Compound  Space group  Method  Elastic modulus C11 [GPa]  Elastic modulus C12 [GPa]  Elastic modulus C13 [GPa]  Elastic modulus C33 [GPa]  Elastic modulus C44 [GPa]
tetragonal NbTaN2  P4/mmm, No. 123  MACE-MPA-0 (machine-learned potential)  400.6  403.4  206.5  583.8  -10.77